RuPt3 (Pm-3m, #221) / r2SCAN / largest atomic moment: 1.83 μB / magnetisation: 0.00 T / size of the spin polarisation at Fermi level: 0.0 % / lead of parallel spins over the best other order: -139 meV per magnetic atom
VCl2 (Fd-3m, #227) / r²SCAN+rVV10 / largest atomic moment: 2.42 μB / magnetisation: 0.00 T / lead of parallel spins over the best other order: -59 meV per magnetic atom
CrO(SO4) (C2/c, #15) / r²SCAN+rVV10 (remark: the magnetic order is undecided) / largest atomic moment: 1.71 μB / magnetisation: 0.30 T / size of the spin polarisation at Fermi level: 100 % / lead of parallel spins over the best other order: 1 meV per magnetic atom
Ni5SiO8 (P-31m, #162) / r²SCAN+U (remark: the magnetic order is undecided) / largest atomic moment: 1.51 μB / magnetisation: 0.63 T / size of the spin polarisation at Fermi level: 100 % / lead of parallel spins over the best other order: 0.3 meV per magnetic atom